Simulation summary

B2 La1 Ni8 Sr1(11-23) surface (P6/mmm) (no spin) was studied in DFT-PBEsol, where its surface energy equals 1.88 J/m2.